Relaxed structures from a DFT study of the aqueous equilibrium [Bi(H2PO4)(H2O)7]²⁺ + H2PO4⁻ ⇌ [Bi(H2PO4)2(H2O)4]⁺ + 3 H2O; ligand, in any protonation state: phosphate

They can include metastable forms and fragments. Learned potentials proposed many of the starting structures.

A dissolved species (1 Bi, 12 H, 12 O and 2 P atoms, charge +1, singlet), relaxed in B3LYP-D4 in a continuum of water:
27
pbc="F F F"
Bi -1.26 -0.702 -0.705
O -1.563 0.264 1.405
P -0.843 1.359 2.18
O 0.218 0.699 3.156
O -0.211 2.406 1.299
O -1.844 2.092 3.165
O 0.874 -0.236 -0.872
P 1.988 0.062 0.15
O 3.369 -0.38 -0.471
O 1.798 -0.644 1.459
O 2.114 1.624 0.309
O -1.165 -0.214 -3.196
O -0.576 -2.868 -1.89
O -1.248 1.752 -1.152
O -0.357 -2.273 0.986
H 0.879 0.142 2.653
H -2.369 1.508 3.74
H 3.588 -0.006 -1.344
H 1.272 2.042 0.675
H -0.55 -0.791 -3.678
H -0.849 0.692 -3.35
H -0.999 -2.962 -2.76
H 0.38 -2.893 -2.068
H -0.894 2.18 -0.33
H -2.149 2.1 -1.263
H -0.075 -3.112 0.585
H 0.471 -1.842 1.318

A dissolved species (1 Bi, 16 H, 14 O and 2 P atoms, charge +1, singlet), relaxed in B3LYP-D4 in a continuum of water:
33
pbc="F F F"
Bi 0.554 -0.614 -0.46
O -3.172 -0.88 1.163
P -2.074 0.142 1.708
O -1.32 0.558 0.448
O -1.224 -0.437 2.791
O -2.971 1.356 2.21
O -0.642 3.026 -0.35
P 0.94 2.829 -0.365
O 1.244 1.509 -1.077
O 1.444 4.044 -1.258
O 1.546 2.964 0.993
O 1.297 -2.238 -2.35
O -1.512 -2.213 -0.93
O 3.072 -1.05 -0.259
O 0.331 -2.401 1.467
O -0.81 0.059 -2.479
O 1.402 0.335 1.761
H -2.225 -1.96 -0.312
H -1.315 -0.712 -2.788
H 2.221 -2.117 -2.624
H 3.445 -0.462 0.419
H 1.194 -2.513 1.896
H 1.505 1.315 1.652
H -1.092 2.195 -0.04
H 0.653 0.212 2.379
H -1.281 -3.123 -0.686
H 3.558 -0.84 -1.074
H -3.68 -1.353 1.846
H 1.112 4.05 -2.173
H 0.773 -2.111 -3.158
H -0.215 -1.909 2.121
H -0.257 0.333 -3.23
H -2.5 2.008 2.759

A dissolved species (1 Bi, 14 H, 13 O and 2 P atoms, charge +1, singlet), relaxed in B3LYP-D4 in a continuum of water:
30
pbc="F F F"
Bi 0.466 -1.019 0.417
O 1.097 1.142 0.549
P 0.487 2.495 0.167
O -1.009 2.523 0.711
O 1.24 3.619 0.992
O 0.543 2.843 -1.284
O -1.369 -0.704 -1.001
P -1.875 0.439 -1.871
O -2.561 1.56 -1.154
O -0.645 0.991 -2.729
O -2.876 -0.147 -2.955
O -1.034 -3.037 1.096
O 1.506 -0.718 -1.909
O 1.191 -1.295 2.843
O 3.043 -1.344 0.55
O -1.266 -0.071 1.923
H 3.426 -1.389 -0.341
H 0.86 -0.197 -2.432
H -2.138 -0.449 1.718
H -1.654 -3.259 0.381
H 2.054 -0.886 3.023
H -0.171 1.758 -2.271
H -0.518 -3.846 1.245
H 1.369 3.429 1.938
H -1.342 0.887 1.724
H 0.561 -0.838 3.426
H -2.587 -0.972 -3.383
H 1.583 -1.569 -2.371
H -1.685 2.229 0.011
H 3.302 -2.174 0.983

A dissolved species (1 Bi, 10 H, 11 O and 2 P atoms, charge +1, singlet), relaxed in B3LYP-D4 in a continuum of water:
24
pbc="F F F"
Bi 0.819 -0.438 -1.473
O -0.746 1.16 -1.268
P -1.267 2.151 -0.221
O -2.445 2.987 -0.871
O -1.987 1.339 0.938
O -0.252 3.106 0.32
O 2.486 0.13 2.898
P 1.392 0.554 1.837
O 1.872 0.183 0.426
O 0.03 -0.032 2.124
O 1.434 2.109 2.029
O 1.996 -2.619 -1.112
O -0.936 -1.48 -2.899
O -0.487 -1.567 0.062
H 1.452 -3.272 -0.638
H -1.837 -1.22 -2.639
H -1.432 -1.523 -0.172
H 2.617 -0.83 2.998
H -3.112 2.469 -1.354
H -0.931 -2.453 -2.876
H 2.26 -3.053 -1.942
H 0.805 2.589 1.392
H -0.387 -1.102 0.952
H -1.342 0.812 1.487

A dissolved species with 12 outer waters (1 Bi, 36 H, 24 O and 2 P atoms, charge +1, singlet), relaxed in B3LYP-D4 in a continuum of water:
63
pbc="F F F"
Bi -1.782 -0.231 -0.323
O -1.785 0.451 1.977
P -0.906 1.37 2.823
O 0.203 0.481 3.553
O -0.252 2.46 2.009
O -1.721 1.992 4.001
O 0.358 0.044 -0.562
P 1.617 0.14 0.316
O 2.833 -0.3 -0.547
O 1.537 -0.665 1.587
O 1.85 1.679 0.633
O -1.551 0.477 -2.73
O -1.565 -2.316 -1.695
O -1.814 2.237 -0.252
O -0.942 -2.08 1.117
H 0.779 -0.01 2.893
H -2.252 1.322 4.584
H 2.844 0.075 -1.531
H 1.088 2.073 1.171
H -0.779 0.008 -3.145
H -1.325 1.437 -2.8
H -2.084 -2.181 -2.527
H -0.628 -2.44 -1.953
H -1.234 2.508 0.5
H -1.437 2.657 -1.067
H -0.579 -2.875 0.652
H -0.16 -1.702 1.57
O 0.601 -0.742 -3.874
H 0.748 -1.602 -3.425
H 0.531 -0.944 -4.82
O 1.864 3.031 -1.936
H 1.907 2.757 -0.998
H 2.417 3.846 -2.02
O 2.445 -3.253 1.753
H 2.19 -2.302 1.695
H 3.339 -3.298 1.38
O 2.787 0.643 -2.879
H 2.476 1.562 -2.679
H 2.027 0.197 -3.323
O -0.542 -0.968 5.87
H -0.195 -0.552 5.053
H -0.504 -1.922 5.703
O -3.197 -1.54 -3.74
H -3.014 -1.768 -4.664
H -2.812 -0.648 -3.614
O 0.506 -4.181 0.116
H 1.259 -3.983 0.734
H 0.292 -5.119 0.229
O 1.252 -2.801 -2.102
H 1.02 -3.441 -1.385
H 1.834 -2.161 -1.66
O -2.971 0.255 5.406
H -3.379 -0.284 4.685
H -2.189 -0.277 5.694
O -0.745 3.065 -2.575
H -1.012 3.863 -3.055
H 0.232 3.138 -2.401
O 3.358 5.293 -2.305
H 4.309 5.11 -2.359
H 3.277 5.942 -1.587
O -3.804 -1.022 3.103
H -3.067 -0.547 2.65
H -3.55 -1.957 3.076

A dissolved species with 12 outer waters (1 Bi, 38 H, 25 O and 2 P atoms, charge +1, singlet), relaxed in B3LYP-D4 in a continuum of water:
66
pbc="F F F"
Bi 0.244 -0.384 0.131
O 0.629 1.853 0.272
P 0.172 3.19 -0.287
O -1.313 3.501 0.224
O 1.031 4.309 0.402
O 0.236 3.318 -1.786
O -1.604 0.313 -0.925
P -2.353 1.104 -1.978
O -3.16 2.232 -1.396
O -1.34 1.678 -3.066
O -3.247 0.101 -2.8
O -1.472 -2.294 0.343
O 0.452 -1.595 -2.161
O 1.899 -1.187 2.046
O 2.662 0.087 -0.703
O -0.984 0.126 2.183
H 2.586 0.701 -1.488
H 0.56 -0.983 -2.935
H -1.95 -0.133 2.092
H -1.804 -2.472 -0.562
H 2.511 -0.422 2.156
H -0.71 2.359 -2.659
H -1.013 -3.123 0.651
H 1.424 4.009 1.299
H -0.955 1.079 2.466
H 1.4 -1.286 2.898
H -2.906 -0.846 -2.736
H 1.314 -2.071 -2.078
H -2.044 3.088 -0.316
H 2.97 -0.779 -1.055
O -3.413 -0.819 1.804
H -2.996 -1.438 1.172
H -3.923 -0.161 1.272
O 3.35 1.126 1.774
H 3.25 0.883 0.824
H 4.305 1.167 1.938
O -0.104 -4.422 1.249
H 0.85 -4.2 1.117
H -0.247 -5.242 0.752
O -4.839 1.158 0.517
H -4.263 1.618 -0.14
H -5.053 1.831 1.182
O 2.938 -2.537 -1.553
H 3.59 -3.011 -2.091
H 2.871 -3.023 -0.692
O 0.239 -1.295 4.185
H -0.359 -0.814 3.566
H -0.176 -2.16 4.324
O 2.49 -3.557 0.92
H 3.183 -4.054 1.382
H 2.397 -2.697 1.405
O 1.885 3.369 2.657
H 2.386 2.566 2.382
H 1.004 3.048 2.945
O -2.172 -2.299 -2.413
H -1.193 -2.183 -2.481
H -2.397 -3.058 -2.972
O 2.344 1.757 -2.793
H 1.862 1.193 -3.435
H 1.655 2.378 -2.467
O 0.595 0.125 -4.233
H 0.487 -0.175 -5.148
H -0.207 0.649 -4.012
O -0.877 2.703 2.958
H -1.446 2.955 3.702
H -1.252 3.146 2.171

A dissolved species with 12 outer waters (1 Bi, 40 H, 26 O and 2 P atoms, charge +1, singlet), relaxed in B3LYP-D4 in a continuum of water:
69
pbc="F F F"
Bi 0.201 -0.514 0.255
O 0.747 1.623 0.979
P 0.816 3.029 0.406
O -0.617 3.728 0.526
O 1.719 3.904 1.343
O 1.295 3.123 -1.023
O -1.287 0.658 -0.993
P -1.631 1.711 -2.025
O -2.251 2.948 -1.423
O -0.319 2.117 -2.838
O -2.572 1.083 -3.111
O -1.779 -2.029 -0.429
O 1.363 -0.691 -1.881
O 0.6 -1.469 2.794
O 2.812 -0.354 0.697
O -1.594 -0.056 2.032
H 3.156 0.215 -0.027
H 0.901 -0.816 -2.749
H -2.465 -0.341 1.667
H -2.597 -1.599 -0.086
H 1.337 -0.921 3.157
H 0.372 2.535 -2.234
H -1.7 -2.904 0.019
H 1.901 3.514 2.271
H -1.717 0.901 2.254
H -0.225 -1.008 3.043
H -2.503 0.058 -3.157
H 2.037 0.025 -1.977
H -1.264 3.493 -0.213
H 3.242 -1.244 0.609
O 1.066 -3.079 -0.194
H 0.345 -3.686 0.104
H 1.069 -3.129 -1.163
O -4.111 2.1 0.499
H -3.537 2.434 -0.227
H -3.593 2.306 1.305
O -3.885 -0.603 0.624
H -4.046 0.373 0.504
H -4.691 -0.97 1.014
O -1.098 -4.372 0.816
H -0.804 -4.36 1.766
H -1.36 -5.283 0.616
O 3.639 -2.927 0.68
H 2.738 -3.167 0.358
H 4.248 -3.237 -0.007
O 0.195 -1.194 -4.264
H 0.185 -0.36 -4.806
H 0.665 -1.857 -4.792
O 2.159 2.903 3.675
H 2.387 1.942 3.574
H 2.93 3.308 4.102
O 2.688 0.251 3.313
H 3.469 -0.07 3.789
H 2.88 0.113 2.349
O -0.022 -4.099 3.271
H -0.604 -4.123 4.046
H 0.262 -3.157 3.19
O -2.18 2.56 2.514
H -1.586 3.108 1.957
H -2.187 2.971 3.391
O 3.186 1.258 -1.536
H 2.591 2.039 -1.399
H 3.924 1.558 -2.087
O -2.284 -1.48 -3.173
H -1.402 -1.513 -3.614
H -2.108 -1.751 -2.244
O 0.049 1.232 -5.442
H 0.875 1.564 -5.826
H -0.028 1.678 -4.57
